Ni3Co4Ru (space group #25) / PBEsol / polycrystalline P-wave velocity: 6.473 km/s / speed of sound (shear waves, polycrystal): 3.595 km/s / elastic-constant Debye temperature T_D: 540.0 K
ZnTi6As2(10-10) slab (space group #189), 11.9 Å film / r²SCAN / vacuum work function: 3.82 eV
RhMo5Nb6 (space group #12), neutral missing molybdenum atom (site 3 of 3), 24-atom cell, from the pure elements / r²SCAN / defect formation energy: 2.60 eV
Al6Cu3Ni (space group #156) / MS-PBEl / density of states within about 0.2 eV of the Fermi energy: 0.263 states/eV per atom
Co7Cr (space group #225), molybdenum atom occupying a chromium lattice site, 1 in 4 / r²SCAN / length of lattice vector a: 7.102 Å / doped-site bond distance d_avg, averaged over the 12 nearest neighbours: 2.522 Å / relative variation of the volume per atom: 1.039 %
Mo3Nb2(0001) slab (space group #166), 9.2 Å film / HSE06 / calculated energy band gap: 0.00 eV
InCuAg4(010) slab (space group #38), 8.8 Å film / r²SCAN / mean distance to the closest neighbouring atom: 2.665 Å / separation of the film's two opposite outermost atomic planes: 7.505 Å / smallest interatomic separation: 2.408 Å
TlPbCsBr6 (space group #149) / PBEsol / Voigt–Reuss–Hill shear modulus: 2.79 GPa / polycrystalline Young's modulus (Hill): 7.66 GPa / C11: 18.21 GPa / C12: 13.00 GPa / C13: 7.92 GPa
Y4ScCu5 (space group P4/mmm), (110) surface, 7.2 Å film / HSE06 (remark: doubtful) / density of states within about 0.2 eV of the Fermi energy: 0.615 states/eV per atom
ordered CaZn2In0.5Ga1.5 (space group #115), tin atom occupying an indium lattice site, 1 in 4 / vdW-DF2 (remark: doubtful: it includes the strain energy of another functional's geometry) / substitutional energy: 0.19 eV
CaScTiPt2 (space group I-4m2), (100) surface, 13.1 Å film / PBEsol / specific surface energy: 1.41 J m-2
ordered In0.125Ga0.625Al0.25Sb (space group #1), neutral indium on the aluminum site (site 1 of 2), 32-atom cell / r²SCAN / mean radial shift ⟨Δr⟩ of the defect's first neighbours (negative if inward): 0.109 Å / maximum host-atom displacement: 0.131 Å
Fe3Si(0001) slab (space group #194), 4.1 Å film / HSEsol (remark: doubtful) / vacuum work function: 4.85 eV
ordered Ga0.5Al2.5N2P (space group #8) / AM05 / calculated max. energy gap near E_F: 0.306 eV / calculated highest occupied to lowest unoccupied eigenvalue gap: 0.306 eV
ordered In0.5Ga0.5MnO3 (space group #146) / PBEsol / highest spin magnetic moment among all atomic sites: 3.822 Bohr magnetons
AgBa, (010)-oriented film, about 10 Å thick, with Cd for the outermost Ag / optB88-vdW / density of states within about 0.2 eV of the Fermi energy: 0.868 states/eV per atom
Ag2Li3O4 (space group #12) / PBEsol / average bond length from Ag to its 4 closest atoms: 2.069 Å
Li2GeZrSe4 (space group #10), chlorine atom occupying a selenium lattice site (next to 1 Ge, 3 Li and 2 Zr), 1 in 16 / HSE06 (remark: doubtful: it includes the strain energy of another functional's geometry) / substitutional energy: -0.08 eV
Co2MgB2(100) slab (space group #139), 5.1 Å film / SCAN+rVV10 / density of states within about 0.2 eV of the Fermi energy: 0.416 states/eV per atom
MgLiBN2(100) slab (space group #119), 15.1 Å film / rMS-RPBEl (remark: doubtful: it includes the strain energy of another functional's geometry) / specific surface energy: 0.62 J m-2
Co3PdNi2 (space group P3m1), (11-20) surface, 5.1 Å film / r²SCAN+rVV10 / vacuum work function: 4.49 eV
Co3MoTi4 (space group #123) / PBEsol / density of states within about 0.2 eV of the Fermi energy: 0.937 states/eV per atom / Voigt–Reuss–Hill shear modulus: 53.06 GPa / polycrystalline Young's modulus (Hill): 145.6 GPa / C11: 257.6 GPa / C12: 199.0 GPa / C13: 118.6 GPa
Zn2NiFe (space group #123) / r²SCAN+rVV10 / magnetization M: 0.63 μB/atom
ZrSiO4 (space group I41/amd), Na substituting for Si, 1 in 6 / TM (remark: doubtful: the moment doesn't fit the electron count, so bands are partly filled on this k-mesh) / total spin moment m_s of the cell: 2.343 Bohr magnetons / highest spin magnetic moment among all atomic sites: 0.733 Bohr magnetons
Cu3Ge (space group #194), nickel atom occupying a copper lattice site, 1 in 18 / AM05 / density of states within about 0.4 eV of the Fermi energy: 0.311 states/eV per atom
Ba3SiO5 (space group #215) / TASK (remark: doubtful) / CBM effective mass: 1.12 m₀
Sb2AsS2 (space group #12), free-standing 2D crystal, 2 layers / rVV10 / energy of cleavage: 0.60 J m-2
GaCo5B2 (space group #71) / PBEsol / magnetization M: 0.35 μB/atom
NaLi2Ba3SbBi2 (space group #38) / BEEF-vdW / ΔH_f: -0.82 eV per atom
K2MnCl4Br2 (space group I4/mmm), (101) surface, 11.3 Å film / r²SCAN / electron affinity χ: 5.71 eV
Bi4Ag3YBa2 (space group #115), neutral interstitial hydrogen atom, 30-atom cell / PBEsol / density of states within about 0.4 eV of the Fermi energy: 0.351 states/eV per atom
GaN (space group P42/mnm), neutral Ga vacancy, 32-atom cell / PBEsol / total spin moment m_s of the cell: 3 Bohr magnetons / highest spin magnetic moment among all atomic sites: 0.495 Bohr magnetons